formula  symmetry  case  method  electronic DOS in a window of about ±0.4 eV centered on the Fermi energy [states/eV per atom]
ordered Ta$_{1.75}$Nb$_{0.25}$C  Pm  -  HSEsol  0.172
Sc$_5$HfN$_5$  C2/m  at a pressure of 6 GPa  hybrid DFT (HSE06)  0.223